Computed values

HSE06 run on interstitial-type O defect near the interface of an orthorhombic HfO₂(100) layer on non-crystalline SiO₂, 5.6 Å into the orthorhombic HfO2 from interface 2, bonded to 3 Hf + 1 O at charge 0, bonded to 3 Hf at charge -2 (remark: one site in one model) finished: M_tot (spin) for charge state -2 = 0.00 Bohr magnetons, d_min of the O atom (bond to Hf, q = -2) = 2.062 Å, partial charge of the oxygen atom from intrinsic atomic orbitals, charge state -2 = -0.75 e
HSE06 run on interstitial O near the SiO₂/4H-SiC interfaces on both polar faces, 0.7 Å into the amorphous SiO2 from interface 1, the Si face, (0001), of 4H-SiC against SiO2, bonded to 1 C + 1 Si at charge +2, bonded to 1 Si at charge -2 (remark: one site in one model) finished: M_tot (spin) for charge state -1 = 1 Bohr magnetons, d_min of the O atom (bond to Si, q = -1) = 1.562 Å, partial charge of the oxygen atom from intrinsic atomic orbitals, charge state -1 = -0.96 e, largest Hirshfeld atomic magnetic moment, on C, in charge state -1 = 0.60 Bohr magnetons
HSE06 run on interstitial H near the interface of Al2O3 on cation-terminated In0.5Ga0.5As(001), 0.1 Å into the amorphous Al2O3 from interface 1, the upper cation-terminated (001) face of In0.5Ga0.5As against Al2O3, bonded to 1 O at charge +1, bonded to 1 O at charge -1 (remark: one site in one model; the H stays a proton, with its electrons on the stack's own atoms) finished: M_tot (spin) for charge state -1 = 0.00 Bohr magnetons, d_min of the H atom (bond to O, q = -1) = 0.990 Å, partial charge of the hydrogen atom from intrinsic atomic orbitals, charge state -1 = 0.40 e
HSE06 run on substitutional Se on the Si site with added H near the SiO₂/Si(001) interface, in the silicon, 3.7 Å away from interface 1 (remark: one site in one model) finished: M_tot (spin) for charge state -1 = 0.00 Bohr magnetons
HSE06 run on an O vacancy with added 2 F near the interface of SiO2 on Si0.75Ge0.25(001) strained to Si, 0.3 Å into the Si0.75Ge0.25 from interface 1 (remark: one site in one model) finished: M_tot (spin) for charge state 0 = 0.00 Bohr magnetons
HSE06 run on a Si vacancy near the interface of HfO2/SiO2 on Si(110), 0.6 Å into the Si from interface 4, the lower (110) face of Si against SiO2, at a site bonded to 1 O + 3 Si (remark: one site in one model) finished: M_tot (spin) for charge state +1 = 1 Bohr magnetons, shortest distance between neighboring atoms across the vacancy, O-Si, charge state +1 = 1.66 Å, largest Hirshfeld atomic magnetic moment, on Si, in charge state +1 = 0.54 Bohr magnetons
HSE06 run on V_O–2H complex near the interface of a-La₂O₃ on a-SiO₂, 1.6 Å into the a-SiO₂ from interface 1 (remark: one site in one model; the passivant doesn't stay bonded at the defect; its depth differs with its charge) finished: M_tot (spin) for charge state +2 = 0.00 Bohr magnetons
HSE06 run on substitutional Al on the Si site near the interface of SiO₂ on the polar faces of Al₀.₂₅Ga₀.₇₅N, SiO₂/Al₀.₂₅Ga₀.₇₅N interface #2 (N-polar, (0001̄)), 3.8 Å on the amorphous SiO₂ side, bonded to 4 O (remark: one site in one model) finished: M_tot (spin) for charge state -1 = 0.00 Bohr magnetons, d_min of the Al atom (bond to O, q = -1) = 1.726 Å, partial charge of the aluminum atom from intrinsic atomic orbitals, charge state -1 = 1.39 e
HSE06 run on Ga vacancy near the SiO₂/GaN interface, polar faces, 0.6-Å depth in GaN relative to interface 1, (0001) (Ga-polar) GaN face adjoining SiO₂, bonded to 3 N plus 1 O atoms (remark: one site in one model) finished: M_tot (spin) for charge state -3 = 0.00 Bohr magnetons, shortest distance between neighboring atoms across the vacancy, O-N, charge state -3 = 2.82 Å
HSE06 run on near-interfacial H_i defect in the Al₂O₃-on-4H-SiC(0001) structure, 5.1 Å from interface 2 into the 4H-SiC, C-face (0001̄) 4H-SiC in contact with Al₂O₃, 1×C + 1×Si bonds for Q = +1, 3×Si bonds for Q = -1 (remark: one site in one model) finished: M_tot (spin) for charge state 0 = 1 Bohr magnetons, d_min of the H atom (bond to C, q = 0) = 1.085 Å, partial charge of the hydrogen atom from intrinsic atomic orbitals, charge state 0 = 0.12 e, largest Hirshfeld atomic magnetic moment, on Si, in charge state 0 = 0.29 Bohr magnetons